When YAlGeO5 (Pbam, orthorhombic) is calculated with r2SCAN, the hole mass (along b) is 3.6 m_e, the hole mass (along a) is 6.3 m_e and the hole mass (along c) is 18 m_e.
We ran r2SCAN+rVV10 on AgHg2InS4 (Cm, monoclinic) and found that its sunlight absorbed by an opaque piece is 76 %, its daylight through a 10 nm film is 70 %, its width of hyperbolic range is 0.00 eV and its mean interband ε2 from 800 to 2500 nm is 2.1.
When Sc3Ga4Al2 (C2/m, monoclinic) is calculated with r2SCAN, the reflectance (450 nm) is 53 %, the reflectance (550 nm) is 52 %, the reflectance (633 nm) is 56 % and the reflectance (650 nm) is 57 %.
We ran r2SCAN+rVV10 on Ba3OTe2 (Pnma, orthorhombic) and found that its gap slope with pressure is -28.2 meV/GPa, its theoretical gap slope with log volume is 0.89 eV, its theoretical least direct gap slope with log volume is 0.89 eV and its hydrostatic bulk modulus is 31.7 GPa.